Computed values

W at the symmetric tilt GB in hcp Ru with boundary plane (11-24) and tilt axis [1-100], boundary loaded with 1.55 solute atoms per nm² | r2SCAN (remark: this method missed its lab check) | E<sub>seg</sub> at the most stable site (reference: most stable site in bulk Ru, negative = bound): -0.10 eV